r2SCAN+rVV10 predicts that TlAgSbTe<sub>3</sub> in P2<sub>1</sub>/m has a V/N of 31.2 Å³/atom.
DFT (r2SCAN) predicts that Cu<sub>8</sub>Si in I4/mmm has a Cu-3d N(E<sub>F</sub>) per eV per Cu atom of 0.099 and a Si-3p N(E<sub>F</sub>) per eV per Si atom of 0.49.
r2SCAN+rVV10 predicts that Na<sub>3</sub>Bi<sub>3</sub>PaSe<sub>8</sub> in R-3m has a number of electrons in occupied 4p states per Se atom of 4.7 and a selenium 4p band centre (filled states only, valence band top at zero) of -3.19 eV.
DFT (r2SCAN) predicts that Ba4MgRe2O12 in R3m has an energy spacing of the two uppermost valence bands of 0.08 eV.
DFT (r2SCAN) predicts that BaNi2Rh in Pmmn has a plasma frequency of 2.65 eV, a root mean square (RMS) electron velocity on the Fermi surface of 3.00 ×10⁵ m/s, a ρλ of 21.8 ×10⁻¹⁶ Ω m², a smallest principal plasma frequency of 0.93 eV, a largest principal plasma frequency of 3.35 eV and a product of bulk resistivity and mean free path (ρ<sub>0λ</sub>) along the optimal axis of 13.0 ×10⁻¹⁶ Ω m².
DFT (r2SCAN) gives CaAgAu<sub>3</sub> in Cmcm a total DOS at the Fermi energy calculated with SOC of 0.27 per eV per atom.
r2SCAN+rVV10 predicts that C<sub>10</sub>H<sub>8</sub>Cl<sub>2</sub>N<sub>2</sub>S<sub>2</sub>Si in P-1 has a hole mass 2° off the a-axis of 1.2 m₀, a hole effective mass at 22° from [01−1] of 13 m₀ and a hole effective mass at 15° from [011] of 37 m₀.
DFT (r2SCAN) gives FeRh<sub>3</sub>Ir in P2<sub>1</sub>/m a bulk resistivity times mean free path along the axis where the product is largest of 13.6 ×10⁻¹⁶ Ω m².
DFT (r2SCAN) gives K<sub>3</sub>Sc(IO<sub>3</sub>)<sub>6</sub> in P-1 a mean K Bader volume of 19.5 Å³, a mean Sc Bader volume of 8.6 Å³, a mean I Bader volume of 16.4 Å³ and a mean O Bader volume of 16.5 Å³.
r2SCAN+rVV10 gives Sr<sub>2</sub>MnNpSe<sub>5</sub> in Cmc2<sub>1</sub> a Mn magnetic moment of 4.14 Bohr magnetons and a Np magnetic moment of 3.18 Bohr magnetons.
DFT (r2SCAN) predicts that CoZn<sub>4</sub> in I4/m has a Bader partial charge averaged over Co sites of -0.21 e and a Bader partial charge averaged over Zn sites of 0.05 e.
DFT (r2SCAN) predicts that 119Sn Mössbauer spectroscopy of La<sub>2</sub>MgSn<sub>2</sub> in P4/mbm has a Sn isomer shift relative to CaSnO<sub>3</sub> or SnO<sub>2</sub> of 1.91 mm/s, a QS(Sn) of 1.48 mm/s, a Sn-site V<sub>zz</sub> of -15.8 ×10²¹ V/m² and an electric field gradient asymmetry η at the tin nucleus of 0.90.
r2SCAN+U gives CsK<sub>4</sub>Pu<sub>3</sub>O<sub>12</sub> in C2/m a depth of the other spin channel's band edge below the valence band maximum of 0.51 eV and an opposite-spin CBM relative to the overall CBM of 0.29 eV.
DFT (r2SCAN) predicts that orthorhombic beryllium silicon nitride has a mean Be Bader volume of 1.5 Å³, a mean Si Bader volume of 3.1 Å³ and a mean N Bader volume of 14.4 Å³.
DFT (r2SCAN) predicts that Na2PtH2 in I4/mmm has a first-neighbor distance r(Pt–H) of 1.66 angstrom and a first-neighbor distance r(Na–H) of 2.34 angstrom.
DFT (r2SCAN) gives CaPt2SnSb in P21/m a Bader partial charge averaged over Ca sites of 1.47 e, a Bader partial charge averaged over Pt sites of -1.20 e, a Bader partial charge averaged over Sn sites of 0.55 e and a Bader partial charge averaged over Sb sites of 0.37 e.
DFT (r2SCAN) predicts that TiNiAuAl in F-43m has a number of electrons in occupied 3p states per Al atom of 2.7 and an occupied Al 3p band centre relative to E<sub>F</sub> of -3.84 eV.
DFT (r2SCAN) predicts that UCu2Ge2 in I4/mmm has a number of electrons in occupied 6d states per U atom of 2.7, an occupied U 6d band centre relative to E<sub>F</sub> of -3.27 eV, a number of electrons in occupied 5f states per U atom of 3.0, an occupied U 5f band centre relative to E<sub>F</sub> of -0.54 eV, a number of electrons in occupied 3d states per Cu atom of 9.7 and an occupied Cu 3d band centre relative to E<sub>F</sub> of -3.64 eV.
DFT (r2SCAN) gives Y2MgIr3Ge4 in P-4m2 a first-neighbor distance r(Ir–Ge) of 2.41 angstrom, a first-neighbor distance r(Mg–Ge) of 2.59 angstrom and a first-neighbor distance r(Y–Ir) of 3.19 angstrom.
DFT (r2SCAN) gives Sc<sub>3</sub>Ni<sub>2</sub>Ge<sub>4</sub> in C2/m a first-neighbor distance r(Ni–Ge) of 2.33 angstrom, a first-neighbor distance r(Sc–Ni) of 2.72 angstrom and a first-neighbor distance r(Sc–Ge) of 2.80 angstrom.
r2SCAN+U shifted to the HSE06 gap gives NiReF<sub>6</sub> in R-3 a refractive index n (λ → ∞) of 1.63, an electronic contribution to the dielectric constant of 2.65, a refractive index at 589 nm of 1.65, a long-wavelength birefringence of 0.015, a double refraction for 589 nm light of 0.017 and an Abbe number (ν<sub>d</sub>) of 40.
DFT (r2SCAN) predicts that the 99Ru Mössbauer spectrum of Hf4RuRh3 in P4/mmm has an isomer shift at Ru nuclei with respect to a metallic Ru absorber of -0.11 mm/s, a nuclear quadrupole coupling constant of ruthenium of 0.02 mm/s, a Ru-site V<sub>zz</sub> of 0.27 ×10²¹ V/m² and an electric field gradient asymmetry η at the ruthenium nucleus of 0.00.
r2SCAN+U shifted to the HSE06 gap predicts that FrFeF<sub>6</sub> in R-3m has a refractive index n (λ → ∞) of 1.70, an electronic contribution to the dielectric constant of 2.90, a refractive index at 589 nm of 1.76, a long-wavelength birefringence of 0.008, a double refraction for 589 nm light of 0.010 and an Abbe number (ν<sub>d</sub>) of 17.
r2SCAN+U shifted to the HSE06 gap predicts that Cs<sub>2</sub>CoP<sub>4</sub>O<sub>12</sub> in P2<sub>1</sub>/c has a refractive index at 589 nm nearly normal to the bc plane of 1.57, a real part of the refractive index for E ∥ b at 589 nm of 1.58 and a n (λ = 589 nm, E at 9° to c) of 1.58.
r2SCAN+rVV10 gives K2Cu2PuTe4 in C2/m a density of states at the Fermi level of 0.49 per eV per atom.
DFT (r2SCAN) predicts that Y<sub>8</sub>Si<sub>5</sub>As in I-4 has a reflectivity at 450 nm of 38 %, a reflectivity at 550 nm of 44 %, a reflectivity at 633 nm of 46 % and a reflectivity at 650 nm of 47 %.
DFT (r2SCAN) gives SrMnAl<sub>3</sub> in Pm-3m a density of states at the Fermi level of 0.086 per eV per atom.
DFT (r2SCAN) gives Mg3Co2Ga in Fd-3m a density of states at the Fermi level of 0.40 per eV per atom.
r2SCAN+rVV10 predicts that Ca<sub>5</sub>Ag<sub>2</sub>Bi<sub>5</sub> in C2/m has a mean Ca Bader volume of 15.8 Å³, a mean Ag Bader volume of 25.0 Å³ and a mean Bi Bader volume of 44.2 Å³.
DFT (r2SCAN) gives Ti<sub>8</sub>CN<sub>2</sub> in C2/m a Bader partial charge averaged over Ti sites of 0.79 e, a Bader partial charge averaged over C sites of -2.39 e and a Bader partial charge averaged over N sites of -1.97 e.
r2SCAN+rVV10 gives LiTlCdTe<sub>2</sub> in C2/m a computed lowest direct bandgap including spin-orbit interaction of 1.59 eV.
r2SCAN+rVV10 shifted to the HSE06 gap predicts that KVBrCl<sub>6</sub> in C2 has a computed absorption onset relative to the band gap of 0.03 eV, an optical absorption edge at 10 μm⁻¹ (direct transitions only) of 3.77 eV, a coefficient of direct absorption for 589 nm light of 0.00 per μm and an ideal PCE at 0.5 μm absorber thickness (direct transitions only) of 10.6 %.